Calculated properties

formula	case	functional	remark	transition level above valence band of Si (+1/0) [eV]	transition level above valence band of Si (0/-1) [eV]
interstitial H near the interfaces of the Si(001)/SiO2/HfO2 stack	interface 2 (first one between SiO2 and HfO2), 4.8 Å into a-HfO2, bonded to 1 O (charge +1) or 3 Hf (charge -1)	TASK	one site in one model; one charge is only metastable; the H stays a proton, with its electrons on the stack's own atoms; the same calculation in HSE06 missed its lab check	1.28	-1.70